First-principles data

Within optB88-vdW, NbN (space group Fm-3m) (at 2.5 GPa) is found to have a mean Fermi velocity of 8.427 10⁵ m/s.